Computed values

pristine NiAl(110), surface Ni atom (bonded to 6 Al and 4 Ni, and to N of the adsorbate; 0.1 Å below the adsorbate-free surface's top heavy atom) beside intact adsorbed NH, θ = 1.08 nm⁻²
functional: PBEsol ΔSCF on r²SCAN+rVV10 geometries
remark: its lab check passed, but had no case like this
Ni 2p3/2 binding energy (referenced to the Fermi level, calibrated to one measured line): 852.64 eV
XPS chemical shift of Ni 2p3/2 from the substrate component: -0.23 eV

clean (010)-oriented NiSi surface (Pnma convention, b shorter than a and c), surface Ni atom (bonded to 4 Si, and to Cl and Mo of the adsorbate; 0.3 Å above the adsorbate-free surface's top heavy atom) beside intact adsorbed MoOCl4, θ = 0.89 nm⁻²
functional: RPBE ΔSCF on r²SCAN+rVV10 geometries
remark: its lab check passed, but had no case like this; the thin slab distorts; the surface is metastable, as it has a lower form; its calibration, in a metal, may not carry over; at best metastable, as a reacted form is lower
Ni 2p3/2 binding energy (referenced to the Fermi level, calibrated to one measured line): 852.94 eV

Si(100)-(2×1), with one H on each dimer atom, Ni atom (in C10H10Ni; bonded to 8 C) of reacted NiCp2 (inserted into a surface Si-Si bond), coverage 0.85 per nm²
functional: r²SCAN ΔSCF on r²SCAN+rVV10 geometries
remark: its lab check passed, but had no case like this; its calibration, in a metal, may not carry over; other products may be lower; less sure for a transition metal in a compound
nickel 2p3/2 ionisation energy referred to the adsorbate-free surface's vacuum level after calibration against a single measured line: 858.27 eV

gaseous bis(1-dimethylamino-2-propoxo)nickel (Ni(dmap)2), Ni atom (bonded to 2 O and 2 N), molecule in vacuo
functional: PBEsol ΔSCF on r²SCAN+rVV10 geometries
remark: its lab check passed, but lacked some of these elements; its calibration, in a metal, may not carry over; functionals disagree widely; less sure for a transition metal in a compound
Ni 2p3/2 binding energy (referenced to the vacuum level, calibrated to one measured line): 858.69 eV